With HSE06-D3(BJ)//r2SCAN+rVV10, we obtain for the reaction O-H* + MoCl5 → O-MoCl4* + HCl (first ligand exchange) on hydroxylated monoclinic HfO2(-111), with 2.3 terminal OH and 2.3 bridging OH per nm² (1.31 nm² cell) (remark: not checked against measurements; other bonds change too) an adsorption energy before reaction (negative if bound) of -3.28 eV.
Calculations on the reaction SiH2Cl2(g) + H* → SiHCl2* + H2(g) (exchange with a surface group; the two bonds swap partners) at a surface Sn atom next to Ge on H/Ge(001)-(2×1) (2.56 nm² slab cell) with transition-state theory on ωB97M-V//r2SCAN+rVV10 (remark: not checked against measurements; a lower path may exist) yield a log10 of the rate of crossing the barrier in s⁻¹ (from the gas at 1 Torr, per free site, 300 °C) of -17.4, a log10 of the rate of crossing the barrier in s⁻¹ (from the gas at 1 Torr, per free site, 400 °C) of -14.5, a log10 of the rate of crossing the barrier in s⁻¹ (from the gas at 1 Torr, per free site, 500 °C) of -12.3, a log10 of the rate constant of crossing the barrier in s⁻¹ (from the adsorbed state, 300 °C) of -9.1, a log10 of the rate constant of crossing the barrier in s⁻¹ (from the adsorbed state, 400 °C) of -5.8 and a log10 of the rate constant of crossing the barrier in s⁻¹ (from the adsorbed state, 500 °C) of -3.5.